Crystal, Symmetry, Functional, Intrinsic resistivity at 300 K [μΩ-cm]
trigonal Pt3Cd2Cu, P-3m1, DFT (PBEsol), 6.7
MgTiCuIn, P4mm, r2SCAN meta-GGA, 42.2
hexagonal Nb2AuC, P6_3/mmc, DFT (PBEsol), 16.5
Ta7Mo, P4/mmm, DFT (PBEsol), 13.5